Computed values

the aqueous cleavage of the In-Sb bond of In(OH)2(H2O)-SbH2 (a cluster model of InSb) by HCl, 3 further explicit waters, etchant at 1 mol/L, its parts already together, a path on which the metal first binds the new group by ωB97M-V/SMD//B3LYP-D4 (remark: this method missed its lab check; the vibrations don't confirm a saddle; includes the metal's uptake of water; the metal may hold too few waters) → ΔG(TS3, In–Sb cleavage) vs. separated reactants at 25 °C 8.3 kJ/mol
amorphous In-Ga-Zn-O (In:Ga:Zn = 5:1:3), In atom (bonded to 6 O; to 5 O without the defect; 3.45 Å from the defect) at interstitial H (charge -1; as H on metal; nearest metals In at 1.9 Å, In at 2.1 Å, Ga at 2.2 Å, Zn at 3.0 Å and Zn at 3.1 Å) by DFT-r2SCAN (remark: not checked against measurements; a learned potential made the glass; usually not the lowest form at this charge; without the cell's charged background, about 0.2 eV higher per unit of positive charge; with the core hole its sign may differ) → initial-state In 1s core-level binding energy shift relative to the In average in the defect-free film 0.39 eV, initial-state ΔBE(In 1s) vs. the same atom without the defect -0.11 eV
Al vacancy on Al-terminated D019 Al3Y(10-11), non-reconstructed surface, lowest-γ termination by DFT-r2SCAN (remark: not checked against measurements; uses lower magnetic states in which it wasn't relaxed; this ideal face wouldn't be stable in equilibrium) → effective formation energy at 300 °C relative to the stoichiometric bulk crystal 0.25 eV
alpha-Al2O3 in R-3c, interstitial Ir, net spin 1 μB at charge +2 and 0 μB at charge +1 by DD-r²SCAN (remark: such barriers missed their lab check, and real ones can be far lower) → classical electron capture barrier at charge +2 from the configuration coordinate diagram 1.66 eV, Marcus barrier for conduction-band electron capture by the +2 charge state 0.69 eV, Marcus barrier height for hole trapping at the defect with charge +1 1.67 eV
monoclinic InGaZnO$_4$ in P2/m, No. 10, P$_\text{O}$ center, cation-ordered model, O sublattice site surrounded by 3 In + 1 Zn at 2.12 Å on average, spin moment 0 μB at charge +7 and 1 μB at charge +6, higher-energy local minimum at charge +7 by DFT-HSE06 (remark: it has rearranged away from the named sites; one charge is never the lowest (negative U); an unsure charge correction; from an extrapolated curve; such values missed their lab check) → ΔE$_{rel}$ at q = +6, initial geometry q = +7 1.62 eV
hydroxylated monoclinic ZrO$_2$($\bar{1}$11) with 4.5 bridging OH nm⁻², reaction O-[C3H9Si]* + HfCl4 → O-HfCl3* + [C3H9Si]Cl at a full inhibitor layer of (dimethylamino)trimethylsilane (bound by SiMe3(NMe2) + H* → SiC3H9* + C2H7N; 3.0 per nm²), in-plane cell area 1.33 nm², pressure of the gas 10 Pa by transition-state theory on rev-vdW-DF2//r²SCAN+rVV10 (remark: not checked against measurements; from a constrained structure, not a true saddle; the top may be a constrained point on the way into the layer; with estimated vibrations) → log10 of the net turnover frequency in s⁻¹ at 150 °C, neglecting competing reactions -9.7, log10 of the net turnover frequency in s⁻¹ at 250 °C, neglecting competing reactions -7.8, log10 of the net turnover frequency in s⁻¹ at 350 °C, neglecting competing reactions -6.5
hexagonal SiC in P6$_3$mc, No. 186, cleavage along a (0001) plane decorated with H interstitials, 4H structure, 12.2 H/nm² = 1 H per 2D primitive cell, cell charge q = 0, cleaved across a 1.89 Å interlayer gap into one Si- and one C-terminated surface by PBEsol on rescaled r²SCAN geometries (remark: not checked against measurements; may depend on the slab's thickness; the guests by themselves already part the crystal) → segregation energy per H atom from the bulk to the relaxed fracture surface (negative for an embrittler) -3.73 eV, relaxed (W$_{sep}$ − W$_{sep}$,pure)/W$_{sep}$,pure -98.2 %, relaxed work of separation W$_{sep}$ (both surfaces combined) 0.135 J/m^2
orthorhombic CaPtSn in Pnma, No. 62, r2SCAN cell and atomic positions, with c > a > b by DFT-PBEsol → ballistic conductance per unit area across the (111) plane 0.396 ×10¹⁵ S/m²
glassy CaMgSi$_2$O$_6$, reaction Ca-O + H2O → Ca-OH + H-O of one molecule with one Ca-O bond, at one 2.45 Å bond picked for a low transition state and for a low product, with the attacked Ca bonded to 5 O, and the leaving O to 1 Si, 1 Mg and 1 Ca at angles of 98° and 137° to the bond by PBE0-D3(BJ) on r²SCAN+rVV10 geometries (remark: barely checked against measurements; a learned potential made the glass; other bonds change too; probably about 0.2 eV too low, to judge by coupled cluster on molecules; the search is unsure in glasses with a metal) → TS energy (relative to the isolated molecule and bare glass) -0.47 eV, activation barrier ΔE‡ referenced to the molecule's most stable precursor state at the bond 0.31 eV
the gas-phase dissociative electron attachment e⁻ + TiMeCl3 → TiCl3 + CH3⁻ by B2GP-PLYP-D3(BJ)//ωB97X-D3(BJ) (remark: not checked against measurements) → thermodynamic threshold (T = 0 K) 2.36 eV
gaseous ZrCl4(NHMe2)⁻, doublet, anion of: tetrachloro(dimethylamine)zirconium by ωB97X-D3(BJ) → zero-point energy E$_{ZP}$ 2.726 eV
gaseous CHClI, name: chloroiodomethyl radical by binary-encounter-Bethe (BEB) theory on Hartree-Fock orbitals with an ωB97M-V threshold (remark: not checked against measurements) → peak value of the total electron ionisation cross-section Q$_{ion}$ 10.4 Å², energy of the electron-impact ionisation cross-section maximum 63 eV
bare AlN(10-10), band of the antisymmetric Al-N stretch of N bonded to three Al and Si (mixed with the skeletal bend at Al bonded to four N; one mode per cell) at the reacting site after the step SiMe3(NMe2) → SiMe3* + NMe2*, 0.9 nm² surface cell by r²SCAN+rVV10 (remark: the product may have lower forms) → ω$_{harm}$ 650 cm^-1
one H trapped in an O vacancy in amorphous In$_2$O$_3$, In–H–In bridge in charge state +1, bonds of 1.81 and 2.14 Å, min. H···O separation 2.76 Å by DFT-r2SCAN (remark: a learned potential made the glass; this method's wavenumbers just missed their lab check) → highest-frequency H vibrational mode (harmonic) 1469 cm^-1, H Bader charge -0.43 e
cubic Al in Fm$\bar{3}$m, No. 225, F_Al–H_i pair (with F off-center), 2.15 Å pair in a 108-site cell, first shells of 3 Al for F and 3 Al for H, 1 host atom common to both by DFT-r2SCAN → minimum H-Al distance 1.76 Å
Sr/Ti co-substituted GaN in the layered hexagonal phase, kept flat, with cation-site fractions of 12.5% and 12.5%, respectively, no applied stress, one SQS realization with cell contents Ga$_{36}$Sr$_6$Ti$_6$N$_{48}$ by DFT-r2SCAN (remark: not checked against measurements) → a lattice parameter 3.444 Å, lattice parameter c 4.766 Å
zinc-blende BP in F$\bar{4}$3m, No. 216, Sb$_\text{B}$ center, defects of charge +2, ignoring scattering from mobile carriers by PBEsol (partly with r²SCAN force constants) + T-matrix and Boltzmann transport (remark: the same calculation in r2SCAN missed its lab check on dopants that give free carriers; from a small supercell, whose images affect the defect strongly) → defect concentration for a 10% reduction in lattice thermal conductivity at 300 K 9.9e+17 cm⁻³, defect concentration for a 50% reduction in lattice thermal conductivity at 300 K 2.5e+19 cm⁻³
Mg/Ti co-substituted wurtzite GaN with cation-site fractions of 4.17% Mg and 4.17% Ti, zero pressure, one Ga$_{44}$Mg$_2$Ti$_2$N$_{48}$ SQS, single-domain state by DFT (LDA) (remark: not checked against measurements) → e33 piezoelectric coefficient 0.89 C m⁻², e31 piezoelectric coefficient -0.45 C m⁻², e15 piezoelectric coefficient -0.30 C m⁻², thin-film piezoelectric stress constant e31,f (clamped) -0.70 C m⁻²
glassy TiO$_2$, reaction Ti-O + H2O → Ti-OH + H-O of one molecule with one Ti-O bond, single typical site: bond length 1.77 Å, Ti under attack with 6 O neighbors, departing O with 2 Ti neighbors and a bond angle of 155° by PBE0-D3(BJ) on r²SCAN+rVV10 geometries (remark: a learned potential made the glass) → calculated band gap E$_g$ at Γ of the pristine host (no molecule present) 4.97 eV, calculated Γ-point electronic gap of the cell in the initial state (molecule in place, not yet reacted) 5.00 eV
bare RuAl(110), O atom (bonded to C, and to Ru of the surface; one of 3 alike) of intact adsorbed dicobalt hexacarbonyl tert-butylacetylene, coverage 1.00 per nm² by PBEsol ΔSCF on r²SCAN+rVV10 geometries (remark: not checked against measurements; at best metastable, as a reacted form is lower) → core-level O 1s binding-energy shift (relative to O bonded to C in gaseous CCTBA, after adding the adsorbate-free surface's work function) -3.79 eV
gaseous LuI, name: lutetium monoiodide by PBE0-D3(BJ)//ωB97X-D3(BJ) (remark: not checked against measurements; includes a large, rough spin-orbit shift; more diffuse functions might bind the anion more; probably a little low, as the bonds to iodine come out too short) → anion vertical detachment energy 0.53 eV
Si-I, Zn$_\text{Si}$ center, charge 0, spin 1, about C3v symmetry, nucleus: Si with 4 Si at 2.35 to 2.36 Å, 6.01 Å from the atom with the most spin, mean of 3 alike by PBEsol on HSE06 geometries (remark: the ground state is unsure; sensitive to the k-mesh; the isotropic part lacks core polarization) → A$_{iso}$(²⁹Si) -3.30 MHz, anisotropic ²⁹Si hyperfine constant b (A∥ = a + 2b) -1.43 MHz
Ni(tmeda)Cl adsorbed on Si-terminated NiSi2(111), tmeda: tetramethylethylenediamine by RPBE//rev-vdW-DF2 (remark: the same calculation in rev-vdW-DF2 missed its lab check) → formation energy w.r.t. Ni(s) + CH$_4$(g) + NH$_3$(g) + HCl(g) + H$_2$(g) 6.22 eV
the gas-phase reaction Al(CH3)3 + SiH(NH2)3 → AlH(CH3)2 + Si(CH3)(NH2)3, second reactant: a molecular model of a hydride on nitride; surface modeled: silicon nitride by ωB97M-V//ωB97X-D3(BJ) (remark: not checked against measurements; another of the model's groups binds in the highest saddle, which may lie too low) → activation enthalpy ΔH‡ at 298 K for the singlet pathway from isolated reactants 36.1 kJ/mol
gas-phase reaction IrCp(C2H4)(CO) → IrCp(CO) + C2H4 by r²SCAN-D4//PBE0-D3(BJ) (remark: not checked against measurements; a ground state's spin is unsure) → bond-breaking enthalpy at 298 K 248.8 kJ/mol
a-Si$_3$N$_4$ surface bearing 4.3 NH$_2$ groups and 4.3 NH groups per nm², bis(ethylcyclopentadienyl)ruthenium adsorbed on a full inhibitor layer of butyltrihydroxysilane (bound by Si(nBu)(OH)3 + NH2* → SiC4H11O3* + NH3; 3.4 per nm²), surface cell area 1.16 nm² by HSE06-D3(BJ)//r²SCAN+rVV10 (remark: not checked against measurements; one patch of a glass that a learned potential made; the slab has a lower form) → adsorption energy for molecular (undissociated) adsorption, negative if favorable -0.92 eV
MnP-type NiSi with Cu substituted on Si sites at the (011) twin boundary, solute coverage of one atom per 0.66 nm² by RPBE (remark: not checked against measurements) → Δ(2γ_int) per solute atom in the Rice-Wang model, solute at its most stable site on either fracture surface (negative = embrittling) -0.26 eV
gas-phase dissociation MoMeCl3 → MoMeCl2 + Cl by CCSD(T)//ωB97X-D3(BJ) (remark: not checked against measurements) → bond dissociation energy at 0 K 3.72 eV
the aqueous cleavage of the Si-H bond of Si(OSiH3)2(SiH3)-H (a cluster model of silicon's native oxide) by HF, 3 further explicit waters, etchant at 1 mol/L, associative path by r²SCAN-D4/SMD//B3LYP-D4 (remark: this method missed its lab check) → G(reactant complex) − G(separated reactants) at 25 °C 31.4 kJ/mol, Gibbs free energy of the first transition state (Si-F bond formation and 2 H transfers) relative to the separated reactants at 25 °C 43.1 kJ/mol, G$_{rel}$ of the intermediate (adduct, 25 °C, separated reactants as reference) 42.3 kJ/mol, Gibbs free energy ΔG at 25 °C of the second transition state, in which the Si–H bond breaks and hydrogen is transferred, referenced to infinitely separated reactants 55.4 kJ/mol, Gibbs free energy of the product complex relative to the separated reactants at 25 °C -70.5 kJ/mol
reaction C2* → 2 C* on Si-terminated tetragonal MoSi2(112) by r²SCAN+rVV10//rev-vdW-DF2 (remark: the same calculation in rev-vdW-DF2 missed its lab check; the surface itself rearranges; a much lower path may exist) → intrinsic activation energy of the surface step, from the adsorbed reactant 2.12 eV
dried amorphous SiO2, with strained, exposed Si and 1.4 free OH per nm², C atom (in C6H16HfN2; bonded to 3 H and N; C-N 1.44 Å) of reacted Hf(NEtMe)4 (split into C6H16HfN2 (on O and Si) and 2 × C3H8N (on Si)), coverage 0.69 per nm² by PBEsol ΔSCF on r²SCAN+rVV10 geometries (remark: its lab check passed, but had no case like this; one small patch, and a learned potential made the glass; the surface is metastable, as it has a lower form; other products may be lower) → binding energy E$_b$ of the carbon 1s level with respect to the vacuum level of the surface without adsorbates (calibrated to one measured line) 291.24 eV
gas-phase bond cleavage in PCl$_2$(NCO)⁻ yielding PCl(NCO) + Cl⁻ by ωB97M-V//ωB97X-D3(BJ) (remark: not checked against measurements) → dissociation energy (T = 0 K) 1.12 eV